Calculations on a Si atom (bonded to 1 Si at 2.33 Å and 3 Ge at 2.37 to 2.38 Å; 5.9 Å into the Si0.75Ge0.25 from the Si0.75Ge0.25/SiO2 interface at the channel's lower face) in a stack of HfO2/SiO2 on Si0.75Ge0.25(001) strained to Si with PBEsol ΔSCF on HSE06 geometries (remark: atoms' shifts narrowly missed their lab check; one small model of the interface; the alloy is an ordered stand-in; the frozen core made Si's shifts 12% too large in test molecules) yield a Si 2p chemical shift from the average binding energy in the bulk-like region of the Si0.75Ge0.25 of -0.06 eV, an initial-state shift ΔEB of the Si 2p level relative to its mean in the interior of the Si0.75Ge0.25 of -0.03 eV and an electronic relaxation contribution to the Si 2p BE shift from the average over interior silicon atoms of the Si0.75Ge0.25 of -0.03 eV. With DD-PBE0 on HSE06 geometries, we obtain for a substitutional Hf impurity at the Al site in corundum (Al2O3) (charge 0, spin 1/2, about C3 symmetry, nucleus: O with 3 Al at 1.83 to 1.96 Å and 1 Hf at 2.03 Å, 2.03 Å from the atom with the most spin, mean of 3 alike) an isotropic hyperfine parameter a for ¹⁷O of 1.40 MHz, an axial component of the ¹⁷O hyperfine tensor, (A∥ − A_iso)/2 of -3.36 MHz, a ¹⁷O CQ of 2.57 MHz and a Voronoi spin population of the atom of 0.044 electrons. Calculations on S-site-doped 2H-MoS2 (P63/mmc) with an atomic ratio As/(S + As) of 2.08% (7.7×10²⁰ cm⁻³) (non-SOC calculation, bulk layered phase, ordered array of charge-neutral dopants, undoped lattice constants from r2SCAN+rVV10) with HSE06 on r2SCAN+rVV10 geometries (remark: not checked against measurements) yield a doped-to-undoped band velocity ratio at the Fermi surface, corrected for supercell band folding of 1, a spectral weight of the band crossing EF after unfolding of 89 %, a site-projected band weight on As (Fermi surface) of 3.9 % and a pre-doping band weight on the replaced atom at EF of 0.7 %. Calculations on an O atom (bonded to 1 Ga and 3 Zn; 3.04 Å from the defect) at an O vacancy (charge 0; the missing O was bonded to 1 Ga and 3 Zn; nearest metals Zn at 1.5 Å, Ga at 1.6 Å, Zn at 2.2 Å, Zn at 2.6 Å and Zn at 2.8 Å) in amorphous InGaZnO_x (In/Ga/Zn molar ratio 1/1/4) with DFT-r2SCAN (remark: such values missed their lab check; a learned potential made the glass; includes a lasting rearrangement of the glass) yield a ¹⁷O QCC (C_Q) of -2.51 MHz and an asymmetry parameter η of the electric field gradient tensor of 0.43.